crystal, symmetry, case, theory, result
calcite-type gallium borate(01-12) surface, -, "top layer half a layer of BO, then O", DFT (r2SCAN), occupied surface-state level above the bulk VBM 0.89 eV; unoccupied surface-state depth (E_c − E_ss) 0.37 eV; mean of the two principal surface stresses (tension positive) 1.7 N/m
Y4Hf3O12(001) surface, P-1, "top layer 2 O, then Hf", DFT (r2SCAN), occupied surface-state level above the bulk VBM 0.57 eV; mean of the two principal surface stresses (tension positive) -1.6 N/m
Lu2MoO6(102) surface, I-42m, "top layer O (out of LuO2), then LuO (out of LuO2) and MoO2", DFT (r2SCAN), occupied surface-state level above the bulk VBM 0.20 eV; unoccupied surface-state depth (E_c − E_ss) 0.24 eV; mean of the two principal surface stresses (tension positive) 2.0 N/m
Bi3InS6(110) surface, Cmc21, "top layer S, then Bi", r2SCAN+rVV10, occupied surface-state level above the bulk VBM 0.15 eV; mean of the two principal surface stresses (tension positive) 0.0 N/m
B6O, R-3m, "(01-12) surface, ending in B over 2 B", DFT (r2SCAN), occupied surface-state level above the bulk VBM 0.29 eV; mean of the two principal surface stresses (tension positive) -1.8 N/m
Bi2O3 (bismuth trioxide), P-421c, "(101) surface plane, top layer Bi, then O", DFT (r2SCAN), occupied surface-state level above the bulk VBM 0.15 eV; mean of the two principal surface stresses (tension positive) -0.3 N/m
SrB2S4(01-12) surface, R-3, "top layer S, then SrB", DFT (r2SCAN), occupied surface-state level above the bulk VBM 0.65 eV; mean of the two principal surface stresses (tension positive) 0.3 N/m
La2FeAlO6(10-14) surface, R-3, "top layer 2 O, then La2FeAlO2", r2SCAN+U, occupied surface-state level above the bulk VBM 0.19 eV; mean of the two principal surface stresses (tension positive) 1.6 N/m
BaAl2O(BO3)2, R32, "(0001) surface, ending in half a plane of Ba over O3B", DFT (r2SCAN), occupied surface-state level above the bulk VBM 0.35 eV; mean of the two principal surface stresses (tension positive) -1.6 N/m
MgFeCrO4(110) surface, Imma, "top layer half a layer of Mg, then 2 O", r2SCAN+U, occupied surface-state level above the bulk VBM 0.17 eV; mean of the two principal surface stresses (tension positive) 1.0 N/m
Gd6IrO12(0001) surface, R-3, "top layer 3 O, then 3 O and 3 Gd", DFT (r2SCAN), occupied surface-state level above the bulk VBM 0.33 eV; mean of the two principal surface stresses (tension positive) 1.8 N/m
titania(B), -, "(001) surface plane, top layer O, then O and Ti2O", DFT (r2SCAN), occupied surface-state level above the bulk VBM 0.27 eV; mean of the two principal surface stresses (tension positive) 3.7 N/m
Ca3Al2TiO8(100) surface, P21, "top layer half a layer of O, then 2 O", DFT (r2SCAN), occupied surface-state level above the bulk VBM 0.49 eV; mean of the two principal surface stresses (tension positive) 1.7 N/m
SrCaSn, Pnma, "(101) surface, ending in SrSn over Sr", DFT (r2SCAN), occupied surface-state level above the bulk VBM 0.11 eV; mean of the two principal surface stresses (tension positive) 0.0 N/m
SrLu2O4 (strontium lutetium oxide), Pnma, "(001) surface plane, top layer O, then O and Sr", DFT (r2SCAN), occupied surface-state level above the bulk VBM 0.29 eV; unoccupied surface-state depth (E_c − E_ss) 0.64 eV; mean of the two principal surface stresses (tension positive) -0.3 N/m
In2Ti2O7(111) surface, C2/m, "top layer O, then O and In", DFT (r2SCAN), occupied surface-state level above the bulk VBM 0.18 eV; unoccupied surface-state depth (E_c − E_ss) 0.17 eV; mean of the two principal surface stresses (tension positive) 0.5 N/m
C2H8Cl2CuN4(11-1) surface, C2/c, "top layer 3 N, then H2N", r2SCAN+rVV10, occupied surface-state level above the bulk VBM 0.26 eV; unoccupied surface-state depth (E_c − E_ss) 0.18 eV; mean of the two principal surface stresses (tension positive) 0.1 N/m
LiHSeO3 (lithium hydrogen selenite), P212121, "(010) surface plane, top layer O, then O and LiH", DFT (r2SCAN), occupied surface-state level above the bulk VBM 0.10 eV; mean of the two principal surface stresses (tension positive) 0.2 N/m
Tl3NbSe4, I-43m, "(100) surface, ending in 2 Se over Tl3Nb", r2SCAN+rVV10, occupied surface-state level above the bulk VBM 0.14 eV; mean of the two principal surface stresses (tension positive) 0.2 N/m
Ca3Mn2O7(110) surface, Cmc21, "top layer O (out of CaO), then Ca (out of CaO) and O", r2SCAN+U, occupied surface-state level above the bulk VBM 0.46 eV; mean of the two principal surface stresses (tension positive) 0.8 N/m
Ba3ScBi3(100) surface, P21/c, "top layer BaBi, then Ba", r2SCAN+rVV10, occupied surface-state level above the bulk VBM 0.11 eV; mean of the two principal surface stresses (tension positive) 0.5 N/m
Rb2Gd4Cu4S9(001) surface, C2/m, "top layer Cu, then S", DFT (r2SCAN), occupied surface-state level above the bulk VBM 0.34 eV; mean of the two principal surface stresses (tension positive) 1.0 N/m
rhombohedral dichromium trisulfide(0001) surface, R-3, "top layer half a layer of Cr, then 3 S", DFT (r2SCAN), occupied surface-state level above the bulk VBM 0.15 eV; unoccupied surface-state depth (E_c − E_ss) 0.44 eV; mean of the two principal surface stresses (tension positive) 0.2 N/m
Mg3MnH7(21-30) surface, P63/mmc, "top layer half a layer of H, then 2 H (out of Mg2H3), Mg2H (out of Mg2H3), half a layer of H and Mg2Mn2", DFT (r2SCAN), occupied surface-state level above the bulk VBM 0.41 eV; mean of the two principal surface stresses (tension positive) 0.6 N/m
Y4N2Te2Se, C2/m, "(001) surface, ending in Te over Y", DFT (r2SCAN), occupied surface-state level above the bulk VBM 0.30 eV; mean of the two principal surface stresses (tension positive) -1.0 N/m
ZnV2O6, Pbcn, "(310) surface, ending in 3 O over ZnV2", DFT (r2SCAN), occupied surface-state level above the bulk VBM 0.47 eV; mean of the two principal surface stresses (tension positive) -0.9 N/m
La3BiO3(100) surface, C2/m, "top layer O, then La2Bi", DFT (r2SCAN), occupied surface-state level above the bulk VBM 0.35 eV; mean of the two principal surface stresses (tension positive) 0.9 N/m
CaCrTeO6(0001) surface, P-31c, "top layer half a layer of Ca, then 3 O", DFT (r2SCAN), occupied surface-state level above the bulk VBM 0.30 eV; mean of the two principal surface stresses (tension positive) -1.6 N/m
YOF (yttrium oxyfluoride), Pnma, "(101) surface plane, top layer F, then F", DFT (r2SCAN), occupied surface-state level above the bulk VBM 0.35 eV; unoccupied surface-state depth (E_c − E_ss) 0.43 eV; mean of the two principal surface stresses (tension positive) 1.7 N/m
ordered Cd0.5Zn0.5Te(101) surface, I-42d, "top layer half a layer of Te, then Zn", r2SCAN+rVV10, occupied surface-state level above the bulk VBM 0.56 eV; mean of the two principal surface stresses (tension positive) 0.2 N/m
LaFeN2, P3121, "(01-12) surface, ending in N over N and FeN", DFT (r2SCAN), occupied surface-state level above the bulk VBM 0.27 eV; unoccupied surface-state depth (E_c − E_ss) 0.44 eV; mean of the two principal surface stresses (tension positive) 0.5 N/m
La2(HPO3)3·H2O, C2/c, "(001) surface, ending in H over O", DFT (r2SCAN), occupied surface-state level above the bulk VBM 0.15 eV; mean of the two principal surface stresses (tension positive) 0.4 N/m